* the reaction CH2NH2* → CH2NH* + H* on Al/Cu-terminated η2-CuAl(001) (axes b < c < a): harmonic transition-state theory on r2SCAN+rVV10//rev-vdW-DF2 (remark: the same calculation in rev-vdW-DF2 missed its lab check on barriers) log10(k_f/s⁻¹) at 200 °C 1.2, log10(k_f/s⁻¹) at 300 °C 3.3, log10(k_f/s⁻¹) at 400 °C 4.8, log10 of the backward rate constant in site⁻¹ s⁻¹ at 300 °C and unit coverages 5.4
* loss of one O atom from adsorbed POF3 to the Rh(100) surface, leaving PF3* and O*: harmonic transition-state theory on rev-vdW-DF2 (remark: this method missed its lab check on barriers) log10(k_f/s⁻¹) at 200 °C 11.4, log10(k_f/s⁻¹) at 300 °C 11.7, log10(k_f/s⁻¹) at 400 °C 11.9, log10 of the backward rate constant in site⁻¹ s⁻¹ at 300 °C and unit coverages 6.7, log₁₀ of the surface reaction probability per collision from the gas phase at 300 °C 0.0
* splitting of Mo(C6H6)2* into Mo(C6H6)* and C6H6* on the (321) face of molybdenum with preadsorbed hydrogen at 10.8 × 10¹⁴ cm⁻², lateral cell area: 1.67 nm²: harmonic transition-state theory on RPBE//rev-vdW-DF2 (remark: an adsorbate's ring lies on the surface, and has nearly left its metal; no saddle, and the path may rise further; may be too fast, as any rise to the separated fragments isn't counted) log10(k_f/s⁻¹) at 200 °C 9.5, log10(k_f/s⁻¹) at 300 °C 10.1, log10(k_f/s⁻¹) at 400 °C 10.6
* reaction Ir(C2H4)2(acac)* → Ir(C2H4)(acac)* + C2H4* on Ir(111) precovered with 5.6 NH per nm², 1.61 nm² cell, acac: acetylacetonate: harmonic transition-state theory on optB88-vdW//rev-vdW-DF2 (remark: the same calculation in rev-vdW-DF2 missed its lab check on clean surfaces' barriers; the layer has a lower arrangement that the search missed; the layer rearranges into a higher form than its reference, and a lower one may exist; the search may have missed a lower arrangement of the layer; may be too fast, as any rise to the separated fragments isn't counted) log10(k_f/s⁻¹) at 200 °C 4.8, log10(k_f/s⁻¹) at 300 °C 6.5, log10(k_f/s⁻¹) at 400 °C 7.8